| Crystal | System | Theory | Remark | E_B(Ga 2p) − E_B(Ga 2p, perfect crystal) [eV] |
|---|---|---|---|---|
| AsGa | N dopant on an As site complexed with As on the Ga site, charge 0, atom: Ga with 1 N at 1.93 Å and 3 As at 2.46 to 2.53 Å, 1.9 Å from the defect | HSE06 ΔSCF on r2SCAN geometries | such values missed their lab check, which had only other elements; one k-point can split like atoms by about 0.3 eV | -0.11 |